We ran HLE16 on SrTiO3 in P21/m (+3% uniaxial strain along [001], other dimensions held) and found that its mean electronic relative permittivity is 3.197 and its long-wavelength refractive index (mean over directions) is 1.788. Experiment gives unstrained SrTiO3 (cubic perovskite, Pm-3m) a refractive index of 2.38 (single crystal, n0). Experiment gives unstrained SrTiO3 (perovskite, Pm-3m) an electronic permittivity of 5.2.